Formula  Symmetry  Case  Theory  Remark  E_surf [J/m^2]
BaCuBSe3 (100)  No. 12  film 10.3 angstroms in thickness  DFT-PBEsol  doubtful: the cells may differ in a second way, such as a distortion that only some of them made, so their differences needn't come from the stated change  0.35
ZrNbSi  Pnma  (010) surface, 3.6 Å film  DFT-PBEsol  -  2.44
WPt2 (001)  No. 63  film 11.3 angstroms in thickness  HSE03  doubtful: it includes the strain energy of another functional's geometry  2.15
Ta5VMo4 (110)  No. 123  film 4.5 angstroms in thickness  MACE-MPA-0 (machine-learned potential)  -  2.45
CoNiInSb  P21  (100) surface, 19.4 Å film  HSE12s  doubtful: it includes the strain energy of another functional's geometry  0.60
Y6CSe5 (010)  No. 12  film 5.9 angstroms in thickness  DFT (LDA)  doubtful: it includes the strain energy of another functional's geometry  1.06
MgTaPt2 (110)  No. 123  film 6.1 angstroms in thickness  r²SCAN+SOC  doubtful: it includes the strain energy of another functional's geometry  2.02
CsO3Br (11-20)  No. 160  film 9.7 angstroms in thickness  MS1  doubtful: it includes the strain energy of another functional's geometry  0.15
ScPt2Zn  P4/mmm  (110) surface, 4.7 Å film  DFT-PBEsol  -  1.30
Cu2SiTe3 (100)  No. 44  film 6.3 angstroms in thickness  SevenNet-l3i5 (machine-learned potential)  -  0.17
FrRbCu2Te2  Cm  (010) surface, 4.3 Å film  DFT-HSE06  -  0.34
YNbN2 (010)  No. 62  film 8.1 angstroms in thickness  DFT (LDA)  doubtful: it includes the strain energy of another functional's geometry  2.43
LuAlO3  Pnma  (001) surface, 10.2 Å film  LAK  doubtful: it includes the strain energy of another functional's geometry  1.87
Ag3Te2 (001)  No. 113  film 10.2 angstroms in thickness  MS-B86bl  doubtful: it includes the strain energy of another functional's geometry  0.15
MgCdO2  Pmmn  (001) surface, 12.8 Å film  DFT-PBEsol  -  1.24
FrTlCl3 (110)  No. 225  film 11.7 angstroms in thickness  r²SCAN+D4  -  0.20
Pd6Ag5Bi (010)  No. 65  film 6.2 angstroms in thickness  PET-OMat-S (machine-learned potential)  -  1.12
Ti2CSb (11-20)  No. 194  film 8.0 angstroms in thickness  SOGGA  doubtful: it includes the strain energy of another functional's geometry  2.08
HgZn2S2Se (11-20)  No. 160  film 9.8 angstroms in thickness  MACE-MPA-0 (machine-learned potential)  -  0.14
Au4Sn2Bi3 (110)  No. 12  film 7.9 angstroms in thickness  vdW-DF-cx  doubtful: it includes the strain energy of another functional's geometry  0.68
GaAl4AsSb4 (100)  No. 44  film 6.4 angstroms in thickness  HSEsol  doubtful: it includes the strain energy of another functional's geometry  0.72
ScCuGa2 (010)  No. 63  film 9.6 angstroms in thickness  DFT-PBEsol  -  1.31
LaHfGe3 (11-20)  No. 194  film 12.8 angstroms in thickness  r²SCAN+SOC  doubtful: it includes the strain energy of another functional's geometry  1.34
SrCa2Au  Pnma  (010) surface, 14.9 Å film  DFT-r2SCAN  -  0.47
HfNbCoSi2 (010)  No. 12  film 7.6 angstroms in thickness  MACE-MPA-0 (machine-learned potential)  -  2.28
MgSc4Al5 (101)  No. 123  film 6.2 angstroms in thickness  PET-OMAD-S (machine-learned potential)  -  1.41
Nb4GeC2Sb (11-20)  No. 187  film 8.2 angstroms in thickness  BEEF-vdW  doubtful: it includes the strain energy of another functional's geometry  2.10
RhPt4 (10-11)  No. 166  film 9.5 angstroms in thickness  DFT-PBEsol  -  2.27
Sc3Co2Zn (101)  No. 123  film 5.9 angstroms in thickness  DFT-r2SCAN  doubtful: it includes the strain energy of another functional's geometry  1.77
Rb2HOCl (100)  No. 11  film 12.5 angstroms in thickness  sX-LDA  doubtful: it includes the strain energy of another functional's geometry  0.25
V2Ir3Al (110)  No. 123  film 5.9 angstroms in thickness  r²SCAN+SOC  -  2.89
RaAgPoF (100)  No. 129  film 9.4 angstroms in thickness  DFT-HSE06  -  0.30